Simulation summary

| Compound | Space group | Theory | Remark | Result |
|---|---|---|---|---|
| CO₅Tb₂ | Cmcm, orthorhombic | r²SCAN shifted to the HSE06 gap | - | refractive index n_a at 589 nm 1.80; refractive index along the b axis at 589 nm 1.90; refractive index for 589 nm light polarised parallel to the c-axis 1.89 |
| RhSb₂Sc₆ | P6̄2m, hexagonal | DFT-r2SCAN | - | electronic density of states N(E_F) with SO coupling 0.57 per eV per atom |
| GdIn3 | Pm-3m | DFT-r2SCAN | metallic, and in good metals electrons carry most of the heat | K/μ 1.95; longitudinal sound velocity 3.46 km/s; transverse wave speed c_T 1.91 km/s; average speed of sound 2.13 km/s; Θ_D 217 K; minimum lattice thermal conductivity κ_min 0.48 W m⁻¹ K⁻¹ |
| Sc8FeGa2 | C2/m | DFT-r2SCAN | - | bulk modulus B_0 67 GPa |
| AgGa₆Mg₅ | Immm, orthorhombic | DFT-r2SCAN | - | worst-axis resistivity scaling figure of merit ρ_0 × λ 9.53 ×10⁻¹⁶ Ω m² |
| CdO | I4/mcm | DFT-r2SCAN | - | DOS effective mass m_d* of the conduction band 0.18 m0; effective DOS N_c (T = 300 K) 1.9e+18 cm⁻³; valence-band hole effective mass 1.1 m0; m*_DOS,h 2.7 m0; VB effective density of states at 300 K 1.1e+20 cm⁻³; E(VB) − E(VB−1) 0.20 eV |
| Cu₃Zn₂ | Fdd2, orthorhombic | DFT-r2SCAN | - | plasma frequency 7.08 eV; square root of the mean-square Fermi velocity 10.2 ×10⁵ m/s; resistivity–mean free path product (ρλ) 10.5 ×10⁻¹⁶ Ω m²; min. plasma freq. 6.54 eV; maximum plasma energy ħω_p 7.37 eV; resistivity × MFP along the best axis 9.82 ×10⁻¹⁶ Ω m² |
| Pt₅ScTi₄ | P4/mmm, tetragonal | DFT-r2SCAN | - | net spin moment 0.00 Bohr magnetons per atom |
| CoCrLiO₄ | C2/c, monoclinic | r²SCAN+U | - | calculated E_gap 0.90 eV |
| Al₂GeS | I4̄2d, tetragonal | DFT-r2SCAN | - | K/μ 1.81; longitudinal sound velocity 6.31 km/s; transverse wave speed c_T 3.56 km/s; average speed of sound 3.96 km/s; Θ_D 421 K; minimum lattice thermal conductivity κ_min 0.95 W m⁻¹ K⁻¹ |
| CrMgMnS₄ | C2/c, monoclinic | DFT-r2SCAN | - | formation energy -1.15 eV atom⁻¹ |
| Sc3Rh7As4 | C2/m | DFT-r2SCAN | - | orbital-resolved DOS at E_F for Sc 3d (eV⁻¹ per Sc atom) 0.55; orbital-resolved DOS at E_F for Rh 4d (eV⁻¹ per Rh atom) 0.63; orbital-resolved DOS at E_F for As 4s (eV⁻¹ per As atom) 0.021; orbital-resolved DOS at E_F for As 4p (eV⁻¹ per As atom) 0.32 |